Computed values

PBEsol run on AlN(10-10) slab with a single H adsorbed on every top-layer N and a single OH on every top-layer Al, band of the antisymmetric C-H stretch of CH3 bonded to N (the lower in wavenumber of 2 such; 5 modes per cell) at the reacting site after the step O-H* + Hf(NMe2)4 → O-Hf(NMe2)3* + HNMe2, 0.9 nm² cell (remark: the product may have lower forms) finished: intensity-weighted band centre (harmonic) = 2866 cm⁻¹